DFT results

Within r2SCAN+rVV10, rhombohedral Bi2GeTe4 in R-3m, No. 166 is found to have a ρ_calc of 7.31 g/cc, an E_compound − E_competing phases of 22 meV atom⁻¹ and an E_coh per atom of 2.93 eV atom⁻¹. Experiment gives Bi2GeTe4 (R-3m) a density of 7.54 g/cm³ (hexagonal).

monoclinic MgCdZnO3 in Cm, No. 8 was studied in r²SCAN, where its ρ_calc equals 6.45 g/cc, its E_compound − E_competing phases equals 93 meV atom⁻¹ and its E_coh per atom equals 3.99 eV atom⁻¹.

monoclinic Sr2MnOS3 in P2_1, No. 4 was studied in r²SCAN, where its ρ_calc equals 3.68 g/cc and its E_coh per atom equals 4.64 eV atom⁻¹.

Within r²SCAN, ScFeGeTe in P3m1 is found to have a shear modulus of elasticity of 19 GPa and a modulus of elasticity in tension of 51 GPa.

Within r²SCAN, AuScO in P-1 is found to have an E_form of -2.33 eV atom⁻¹.

monoclinic Mg(VO)2(PO4)2 in C2/m, No. 12 was studied in r2SCAN+U, where its ρ_calc equals 3.30 g/cc and its E_compound − E_competing phases equals 28 meV atom⁻¹.

V3O4 in Fdd2 was studied in r²SCAN, where its E_form equals -2.53 eV atom⁻¹.

tetragonal Ti3N in P4_2/mnm, No. 136 was studied in r²SCAN, where its shear modulus of elasticity equals 97 GPa and its modulus of elasticity in tension equals 244 GPa.

Ru2SiO7 in I-4m2 was studied in r2SCAN+rVV10, where its maximum local magnetic moment equals 0.72 Bohr magnetons, its net magnetization equals 0.00 T and its magnetic energy difference ΔE = E_other − EFM (lowest-energy other order) equals -50 meV per magnetic atom.

Within r2SCAN+rVV10, tetragonal Sr2NiN2 in I4/mmm, No. 139 (remark: the magnetic order is undecided) is found to have a net magnetic moment μ of 0.00 μB per atom.

tetragonal GaRuO4 in I4_1md, No. 109 was studied in HSE06, where its theoretical band gap Eg equals 1.50 eV.

Ga2O3 in I212121 was studied in r2SCAN+U, where its ρ_calc equals 5.97 g/cc. When Ga2O3 (α (corundum type), R-3c) is measured, the density is 6.4762 g/cm³ (297 K, X-ray density).

tetragonal LiAlCl4 in I-4, No. 82 was studied in r²SCAN, where its shear modulus of elasticity equals 4 GPa and its modulus of elasticity in tension equals 10 GPa.

Within r2SCAN+rVV10, rhombohedral In2Ge2Te5 in R-3m, No. 166 is found to have a net magnetic moment μ of 0.00 μB per atom.

BaMg2Sn in Pnma was studied in r²SCAN, where its ρ_calc equals 4.12 g/cc, its E_coh per atom equals 2.50 eV atom⁻¹ and its N(EF) equals 0.335 per eV per atom.

SrRu2Si in P21/m was studied in r²SCAN, where its average volume per atom equals 22.6 A^3/atom.

Within r2SCAN+U, monoclinic YTi2O5 in C2/c, No. 15 is found to have a maximum local magnetic moment of 0.66 Bohr magnetons, a net magnetization of 0.00 T and a magnetic energy difference ΔE = E_other − EFM (lowest-energy other order) of -1 meV per magnetic atom.

The (10-17) surface plane of rhombohedral SrCu4As2 in R-3m, No. 166 was studied in r²SCAN, where its γ_surf equals 0.81 J/m^2.

rhombohedral MoCrB4 in R3m, No. 160 was studied in linear response in r2SCAN, where its r2SCAN electron-phonon coupling strength equals 0.33.

orthorhombic In2SiTe5 in C222_1, No. 20 was studied in r2SCAN+rVV10, where its average volume per atom equals 34.9 A^3/atom.

Within r²SCAN, orthorhombic BaPbO3 in Imma, No. 74 is found to have a shear modulus of elasticity of 40 GPa and a modulus of elasticity in tension of 108 GPa.

Within r2SCAN+U, Cu2NiO3 in P-1 is found to have an average volume per atom of 10.2 A^3/atom.

monoclinic InAlO in Pm, No. 6 was studied in r²SCAN, where its E_form equals -1.76 eV atom⁻¹.

Within r²SCAN, triclinic Ni7Fe10O24 in P-1, No. 2 is found to have an average volume per atom of 10.2 A^3/atom.